Calculated properties

r2SCAN gives CmHTe (P-6m2) a calculated minimum direct band gap of 1.98 eV. HSE06 predicts that monoclinic PdTl₂I₂Br₄ (#12) has a calculated minimum direct band gap of 1.22 eV, a calculated energy gap including spin-orbit interaction of 0.53 eV and a calculated smallest same-k valence-to-conduction gap with SOC of 0.98 eV.